Formula  Space group  System  Functional  Result
V₂MnIr₃  P4/mmm  -  HISS  computed VBM–CBM gap 0.00 eV
LiLa₂NbO₆  R3  -  MACE-MPA-0 (machine-learned potential)  formation enthalpy -3.15 eV/atom
ZrAgCd2  P4/mmm  -  vdW-DF-cx  density of states within about 0.2 eV of the Fermi energy 1.015 states/eV per atom; average Fermi velocity 3.588 10⁵ m/s
WMnMoAl  F-43m  on the lattice of WMnFeAl  r2SCAN meta-GGA  lowest zone-center optical phonon frequency (negative if imaginary) 239.6 cm^-1